* ordered In0.2Al0.8Sb (I-4): r²SCAN elastic modulus C13 39.33 GPa, elastic modulus C33 81.53 GPa, elastic modulus C44 38.54 GPa, Poisson's ratio (Hill) 0.262, HV (empirical estimate) 4.563 GPa, speed of sound (longitudinal, polycrystalline) 4.552 km s⁻¹
* CaMgPt2Al (I-4m2): SevenNet-0 (machine-learned potential) cell volume per atom 20.1 A^3/atom
* PbSiGe6 (I-4): SCAN D(E) averaged from about 0.4 eV below to about 0.4 eV above EF 0.045 states/eV per atom
* ordered In0.5Ga0.5S (Pmn21), under uniaxial strain of -1.6% in the [010] direction: PBEsol (remark: doubtful: it relaxed to a cell whose proportions differ from the given one's by over 8%) calculated smallest direct gap 1.749 eV
* Ca2MgAg (Cmmm): PBEsol a-axis length 5.229 Å, length of lattice vector b 5.216 Å, cell length c 7.932 Å, mass density 3.260 g/cm3, mean nearest-neighbour distance 3.216 Å, mean nearest-neighbour (NN) distance of silver for a coordination number of 8 3.154 Å
* K2AuAs (Cmcm): PBEsol B0 23 GPa
* Ta2Nb4Mo3W3 (I4/mmm): vdW-DF2 (remark: doubtful: it includes the strain energy of another functional's geometry) E_mix (ref. TaNb2Mo3 and TaNb2W3, both P4/mmm) 1.414 meV/atom
* PbZnSSe (P3m1): HSE06 calculated smallest direct gap 2.020 eV
* Ag3PS4 (P-43m), +1% biaxial strain in the (111) plane: r²SCAN energy difference ΔE with respect to the unstrained lattice 0.941 meV/atom, direction-averaged in-plane stress σip (positive for tension) 0.694 GPa
* Ga2AlPAs2 (I-4m2), ε_biax = +0.8% in the (001) plane: PBEsol (remark: without LO-TO splitting) maximum zone-center phonon frequency (no LO-TO splitting) 382 1/cm
* KNaCa2Cl2Br4 (Amm2): r2SCAN+D3(BJ) cell volume per atom 28.5 A^3/atom
* Pd7Sb (Fm-3m): SOGGA cell volume per atom 15.0 A^3/atom
* PtCd2In (P4/mmm): r²SCAN E_form -0.19 eV per atom
* CuAuV2O6 (R3): PBEsol (remark: doubtful: it relaxed to a cell whose proportions differ from the given one's by over 8%) E_form -1.55 eV per atom
* InGaO3 (Pcca), cell parameters taken from BiGaO3: N12-SX calculated smallest direct gap 2.614 eV; vs experiment: unstrained InGaO3 (β-Ga2O3 type, C2/m): band gap = 3.3 eV (approximate)
* HfAgZnIn (P4mm): r²SCAN E_form -0.15 eV per atom